Simulation summary

At the r²SCAN level, Cu<sub>3</sub>GeO<sub>4</sub> [I-42m, tetragonal] shows a lattice parameter along the a axis of 4.543 Å, a unit-cell edge length c of 9.037 Å, a crystal density of 5.828 g/cm^3 and a mean nearest-neighbor separation of 1.870 Å.
According to M08-SO, carbon dioxide (CO<sub>2</sub>) [P4<sub>2</sub>/mnm, tetragonal] has a calculated E<sub>g</sub> (direct) of 11.52 eV.